Crystal, Space group, Functional, DOS within ~0.2 eV of E_F [states/eV per atom], Fermi-surface average of v_F [10⁵ m/s]
WRuIrCo, Pmmm, WC, 0.521, 4.746